* Y2Te3 in R-3m: DFT (PBE) net magnetic moment μ 0.00 μB/atom
* YOs2 in Fd-3m: DFT (PBE) atomic volume 18.1 Å³/atom
* BaAgTlC₃S₂ in P-3m1, No. 164: r2SCAN+rVV10 net magnetic moment μ 0.00 μB/atom
* NaMnCl₄ in R-3, No. 148: r2SCAN+U E(lowest non-FM order) − E(FM) 18 meV per magnetic atom
* cadmium pyroborate (Cd₂B₂O₅) in P-1, No. 2: HSE06 hybrid DFT computed minimum vertical gap between the valence and conduction bands 4.38 eV
* Sn₂(BO₃)Br in P-3c1, No. 165: DFT (PBE) atomic volume 20.3 Å³/atom
* Cr3AlSi5 in C2: DFT (PBE) atomic volume 12.2 Å³/atom
* cubic zirconium oxysulfide: DFT (PBE) bulk modulus B 131 GPa
* RuOsIr₂ in R-3, No. 148: r2SCAN, quasi-harmonic to first order α_V/3 at 300 K (r2SCAN) 6.5 ppm/K, linear thermal expansivity α averaged from 300 K to 1000 K using the r2SCAN meta-GGA 6.8 ppm/K, r2SCAN-calculated mean Grüneisen constant at 300 K 2.54, r2SCAN lattice thermal expansion coefficient (1/a)(da/dT) at 300 K 6.4 ppm/K, α_b (300 K, r2SCAN) 6.4 ppm/K, thermal expansion coefficient along the c axis at 300 K calculated with r2SCAN 6.6 ppm/K
* Fr₅Co₂O₇ in Fmmm, No. 69: r2SCAN+U mass per unit volume 5.90 g cm⁻³
* LiTaSiO₅ in C2/c, No. 15: r2SCAN meta-GGA mass per unit volume 5.14 g cm⁻³, energy relative to competing phases 6 meV/atom, crystal binding energy relative to isolated atoms 6.53 eV atom⁻¹
* BaCu₂O₃ in Cmmm, No. 65: r2SCAN+rVV10 mass per unit volume 5.88 g cm⁻³, energy relative to competing phases 15 meV/atom, crystal binding energy relative to isolated atoms 4.70 eV atom⁻¹
* Na2Mn2As2O7(AsO4) in P1: r2SCAN+U maximum local magnetic moment 4.01 μB, magnetization 0.00 T, E(lowest non-FM order) − E(FM) -2 meV per magnetic atom
* HeCoF₃ in P4/mbm, No. 127: HSE06 hybrid DFT computed minimum vertical gap between the valence and conduction bands 4.17 eV, mass per unit volume 3.56 g cm⁻³
* SrPd₂Hg in Fm-3m, No. 225: r2SCAN meta-GGA formation enthalpy -0.42 eV atom⁻¹
* Mg₃Hf₂O₇ in P-1, No. 2: HSEsol computed minimum vertical gap between the valence and conduction bands 6.07 eV, mass per unit volume 6.01 g cm⁻³, energy relative to competing phases 111 meV/atom